Computed values

We ran rVV10 on InGeS3 [C2/m] and found that its electron effective mass m* is 0.30 mₑ. When the (11-20) surface of CaYTeSe [R3m] (4.2 Å film) is calculated with r2SCAN, the N(E) within ~0.2 eV of E_F is 0.912 states/eV per atom. When LaPtAuAl5 [Imm2] is calculated with vdW-DF-cx, the cell volume per atom is 19 Å^3/atom. When the point defect Ge(In) in NbMn4In [F-43m] (1 in 4) is calculated with PBEsol, the substitutional energy is -0.2 eV. When CaPd4In2(100) [P4_2/mnm] (11.7 Å film) is calculated with HSE06 (remark: doubtful: it includes the strain energy of another functional's geometry), the surface energy γ is 1.0 J m⁻². We ran SevenNet-l3i5 (machine-learned potential) on a neutral Sb-on-As antisite in Al6P3AsSb2 [P3m1] (48-atom cell, from the pure elements) and found that its ΔE_f is 0.9 eV. When TaNiAl6 [C2] is calculated with HSE06, the N(E) within ~0.4 eV of E_F is 0.243 states/eV per atom. When CoCr2Te4(110) [C2/m] (11.2 Å film) is calculated with PBEsol, the surface energy γ is 0.7 J m⁻². When the point defect Sb(Se) (next to 2 Hg and 2 Zn) in CdHg2Zn2Se5 [F222] (1 in 15) is calculated with r2SCAN, the theoretical largest eigenvalue gap in the neighborhood of the Fermi level is 0.257 eV and the theoretical energy gap between occupied and unoccupied states is 0.000 eV. We ran MACE-MPA-0 (machine-learned potential) on the point defect Pb(Al) (next to 10 Al, 1 Mo and 1 Ta) in TaMoCo3Al7 [P1] (1 in 21) and found that its substitutional energy is 2.2 eV. When Cd substituting for Ag (site 2 of 4) in Ag4HgGe2S7 [Cc] (1 in 8) is calculated with PBEsol, the theoretical largest eigenvalue gap in the neighborhood of the Fermi level is 0.361 eV and the theoretical energy gap between occupied and unoccupied states is 0.000 eV. We ran r2SCAN on L21 TiCo2Al(110) (6.1 Å film) and found that its work function Φ is 4.5 eV.